DFT results

- thermal ALD cycle RhH(PF3)4 / purge / CH3OH / purge for Rh on Rh(111), doses: 10 Pa for 2 s then 100 Pa for 10 s, with 5 s purges: a mean-field microkinetic model on rev-vdW-DF2 (worse than guessing on published processes) (remark: this model missed its lab check; no growth of Rh, with solid Rh2P favoured; that may be false, as this functional puts deposition too far uphill; the precursor alone deposits more if its residues can form a compound) net Rh growth per cycle (400 °C) 0.057 atoms/nm²